Task: estimate the PBEsol result for rhombohedral Y8Te3 (yttrium telluride) (space group R-3m, No. 166) (at 8 GPa).
Answer: density of states within about 0.4 eV of the Fermi level 0.970 states/eV per atom